r²SCAN on r²SCAN+rVV10 geometries run on bare Rh(111), Cl atom (bonded to Mo) of intact adsorbed MoCl5, coverage 1.01 per nm² (remark: includes a rearrangement of the slab) finished: ground-state partial charge on Cl from Bader analysis = -0.50 e
r²SCAN on r²SCAN+rVV10 geometries run on clean Cu(111), Cl atom (in Cl2MoO; bonded to Mo, and to Cu of the surface; one of 2 alike) of the adsorbed product of the step MoO2Cl2 → MoOCl2* + O*, surface coverage 1.14 nm⁻² (remark: not fully relaxed in its magnetic state; the product may have lower forms) finished: ground-state partial charge on Cl from Bader analysis = -0.53 e, final-state Bader charge of Cl, including the core-hole charge = -0.02 e, adsorbate Bader electron gain in the core-hole state (overstates charge transfer) = 0.72
r²SCAN on r²SCAN+rVV10 geometries run on clean Ir(111), Cl atom (bonded to W, and to Ir of the surface; Cl-W 2.55 Å, Cl-surface Ir 2.40 Å; one of 2 alike) of intact adsorbed WCl5, surface coverage 0.98 nm⁻² finished: ground-state partial charge on Cl from Bader analysis = -0.43 e, final-state Bader charge of Cl, including the core-hole charge = 0.01 e, adsorbate Bader electron gain in the core-hole state (overstates charge transfer) = 0.71
r²SCAN on r²SCAN+rVV10 geometries run on Ge(100)-2×1 surface saturated with H–Ge–Ge–OH dimers, all oriented the same way within a row, Cl atom (bonded to Mo; one of 2 alike) of intact adsorbed MoO2Cl2, surface coverage 0.78 nm⁻² (remark: less sure, as electrons probably drifted into a level that the hole pulls down) finished: final-state Bader charge of Cl, including the core-hole charge = 0.09 e, adsorbate Bader electron gain in the core-hole state (overstates charge transfer) = 0.25